According to r2SCAN+rVV10, a free-standing (-111) film of 10 cation layers cut from monoclinic (P21/c) Hf0.5Zr0.5O2 (Hf and Zr in alternate planes, bare) (remark: not checked against measurements) has a surface stress along the cell's 6.73 Å edge (positive if tensile) of 3.75 N/m, a surface stress perpendicular to the cell's 6.73 Å edge (positive if tensile) of 2.27 N/m and a magnitude of the shear surface stress along the cell's 6.73 Å edge of 0.13 N/m.